{"formula": "Al2Sc5Sb", "sg": "I4/mcm", "xc": "r2SCAN", "unscreened plasma energy of free electrons [eV]": 1.96, "lowest plasmon [eV]": 14.52, "plasmonic quality −ε1/ε2 at 633 nm": 0.19, "sunlight absorbed by an opaque piece [%]": 46, "daylight through a 10 nm film [%]": 35, "width of hyperbolic range [eV]": 0.00}
{"formula": "Hf5Si3", "sg": "P63/mcm", "xc": "r2SCAN", "unscreened plasma energy of free electrons [eV]": 3.03, "least unscreened plasma energy over polarisations [eV]": 2.63, "lowest plasmon [eV]": 18.96, "sunlight absorbed by an opaque piece [%]": 47, "daylight through a 10 nm film [%]": 21, "width of hyperbolic range [eV]": 0.00}
{"formula": "GaRuLa", "sg": "Pnma", "xc": "r2SCAN", "unscreened plasma energy of free electrons [eV]": 3.10, "least unscreened plasma energy over polarisations [eV]": 2.91, "lowest plasmon [eV]": 13.20, "sunlight absorbed by an opaque piece [%]": 45, "daylight through a 10 nm film [%]": 22, "width of hyperbolic range [eV]": 0.00}
{"formula": "In2Ag15La2", "sg": "R-3m", "xc": "r2SCAN", "unscreened plasma energy of free electrons [eV]": 3.94, "least unscreened plasma energy over polarisations [eV]": 3.80, "lowest plasmon [eV]": 8.25, "plasmonic quality −ε1/ε2 at 633 nm": 1.2, "sunlight absorbed by an opaque piece [%]": 27, "daylight through a 10 nm film [%]": 38}